SrZr0.25Ti0.75O3/LaAl0.75Y0.25O3 interface grown on SrTiO3(001); a dielectric-dependent hybrid+SOC; ΔE_v (first layer relative to the second layer) -0.073 eV; calculated bandgap of the first layer 3.737 eV; calculated bandgap of the second layer 6.404 eV
F as an interstitial at the interface of TiSi(101) on Si(001), 1.69×10¹⁴ per cm²; r2SCAN meta-GGA (remark: another sort of site lies lower; an idealized interface; this method failed its lab check); Schottky barrier height for electrons, φ_Bn 0.46 eV; Φ_Bp 0.32 eV
Pb3Co/a-ZrO2; r2SCAN meta-GGA (remark: a learned potential made the glass; this method failed a lab check: effective work function on HfO₂); effective gate work function φ_m,eff 4.264 eV
Nb5Se4(110)/LuS(100) stack; r²SCAN+rVV10; work of interfacial separation 1.14 J/m²; shortest distance across the interface 2.69 Å; ΔΦ (film relative to the substrate) 1.55 eV
film of CaHBr(001) on GeS(001); r²SCAN+rVV10 with HSE06 band edges; ΔE_v (film relative to the substrate) -2.31 eV; ΔE_c (film relative to the substrate) 1.15 eV
a-Sc0.9Ta0.1O1.37N0.15/WSe2 monolayer; r²SCAN with hybrid band edges (remark: a learned potential made the glass; this method failed its lab check); ΔE_c (insulator relative to the semiconductor) 1.68 eV; ΔE_v (semiconductor relative to the insulator) 1.401 eV
AlP(110) covered by TiAl; r2SCAN meta-GGA; γ_int 0.07 J/m²
film of monoclinic Ga2O3(100) on Zn2SnO4(001) [spinel (100)]; r²SCAN+rVV10 with HSE06 band edges; ΔE_v (film relative to the substrate) -1.05 eV; ΔE_c (film relative to the substrate) 0.30 eV
Re3W on amorphous SiO2; r²SCAN with HSE06 band edges (remark: a learned potential made the glass; doubtful); p-type Schottky barrier 5.065 eV
crystalline HfMoN2/a-Al2O3, with 7 interfacial O atoms per nm²; r2SCAN meta-GGA (remark: a learned potential made the glass); work function Φ of the detached electrode 5.634 eV
ThSe(100)/TiSi2(010) (Fddd) stack; r²SCAN+rVV10; work of interfacial separation 1.58 J/m²; shortest distance across the interface 2.83 Å; ΔΦ (film relative to the substrate) -1.60 eV
ZrSiSe(001)/BaMg2P2(0001) stack; r²SCAN+rVV10 (remark: this method failed a lab check: work of separation); work of interfacial separation 0.61 J/m²